Simulation summary

RPBE//r²SCAN+rVV10 gives the reaction Zr(hfac)2* + F* + Hhfac(g) → Zr(hfac)3* + HF(g) at a top Zr atom (originally bonded to 6 F; already out on the surface, 6.4 Å from its lattice site) on fluorinated monoclinic ZrO2(-111), with 18.0 F per nm² (in a rebuilt form of the surface, 1.33 nm² cell) (remark: not checked against measurements; crowded by its periodic images; the surface has many rebuilt forms, and lower ones may exist; the surface is metastable, as it has a lower form) a reaction energy of ligand uptake of 1.26 eV. rev-vdW-DF2//r²SCAN+rVV10 predicts that the reaction Al* + F* + H2O(g) → Al(OH)* + HF(g) at a top Al atom (originally bonded to 5 F) on 5-fold site of α-AlF3(01-12) (1.92 nm² cell) (remark: not checked against measurements) has a reaction energy of ligand uptake of 0.04 eV.